DFT results

We ran r²SCAN with HSE06 band edges on $\mathrm{S_{O}}$ in barium peroxide [C2/c] (remark: further charges may be stable) and found that its number of singly occupied orbitals in the +1 charge state is 1 and its number of singly occupied orbitals in the 0 charge state is 0.00.
When $\mathrm{N_{O}}$ in Zn$_{7}$MgO$_{8}$ [Cm] (Wyckoff position 2a (0.28, 0, 0.67)) is calculated with r²SCAN with HSE06 band edges, the number of singly occupied orbitals in the +1 charge state is 2, the number of singly occupied orbitals in the 0 charge state is 1 and the number of singly occupied orbitals in the -1 charge state is 0.00.
When interstitial F in ScInF4 [C2/c] is calculated with r²SCAN with HSE06 band edges, the number of singly occupied orbitals in the +1 charge state is 0.00, the number of singly occupied orbitals in the 0 charge state is 1 and the number of singly occupied orbitals in the -1 charge state is 0.00.
When In vacancy in AgIn2PSe2 [I-4m2] is calculated with r²SCAN+rVV10 with HSE06 band edges (remark: further charges may be stable), the number of singly occupied orbitals in the +1 charge state is 0.00, the number of singly occupied orbitals in the -1 charge state is 0.00 and the number of singly occupied orbitals in the -2 charge state is 1.
We ran r²SCAN+rVV10 with HSE06 band edges on $\mathrm{v_{Se}}$ in cristobalite-like germanium diselenide [I$\bar{4}$2d] and found that its number of singly occupied orbitals in the +2 charge state is 0.00, its number of singly occupied orbitals in the 0 charge state is 0.00, its number of singly occupied orbitals in the -1 charge state is 1 and its number of singly occupied orbitals in the -2 charge state is 0.00.
When La on Ca's site in Ca5ZnO6 [C2/m] (site 4h at 0 0.17 0.5) is calculated with r²SCAN with HSE06 band edges, the number of singly occupied orbitals in the +1 charge state is 0.00, the number of singly occupied orbitals in the 0 charge state is 1 and the number of singly occupied orbitals in the -1 charge state is 0.00.
When $\mathrm{v_{P}}$ in chalcopyrite-type BeSiP$_{2}$ is calculated with r²SCAN with HSE06 band edges, the number of singly occupied orbitals in the +1 charge state is 0.00, the number of singly occupied orbitals in the 0 charge state is 1 and the number of singly occupied orbitals in the -1 charge state is 0.00.
We ran r²SCAN+rVV10 with HSE06 band edges on $\mathrm{Ni_{Ga}}$ in chalcopyrite-ordered GaInAs$_{2}$ and found that its number of singly occupied orbitals in the 0 charge state is 3 and its number of singly occupied orbitals in the -1 charge state is 2.
When Y on Sr's site in SrZnF4 [I41/a] is calculated with r²SCAN with HSE06 band edges, the number of singly occupied orbitals in the +1 charge state is 0.00, the number of singly occupied orbitals in the 0 charge state is 1 and the number of singly occupied orbitals in the -1 charge state is 0.00.
We ran r²SCAN+rVV10 with HSE06 band edges on $\mathrm{Mg_{Al}}$ in AlYSr$_{2}$Te$_{5}$ [Cmc2$_{1}$] and found that its number of singly occupied orbitals in the +1 charge state is 0.00, its number of singly occupied orbitals in the 0 charge state is 1 and its number of singly occupied orbitals in the -1 charge state is 0.00.
When $\mathrm{Ru_{i}}$ in rhombohedral yttrium oxyfluoride is calculated with r²SCAN with HSE06 band edges, the number of singly occupied orbitals in the +4 charge state is 0.00, the number of singly occupied orbitals in the +3 charge state is 1, the number of singly occupied orbitals in the +2 charge state is 0.00, the number of singly occupied orbitals in the +1 charge state is 1, the number of singly occupied orbitals in the 0 charge state is 2 and the number of singly occupied orbitals in the -1 charge state is 1.
When $\mathrm{Ga_{Ag}}$ in GaAgSiS$_{4}$ [I$\bar{4}$] is calculated with r²SCAN with HSE06 band edges, the number of singly occupied orbitals in the +2 charge state is 0.00, the number of singly occupied orbitals in the +1 charge state is 1, the number of singly occupied orbitals in the 0 charge state is 0.00 and the number of singly occupied orbitals in the -2 charge state is 0.00.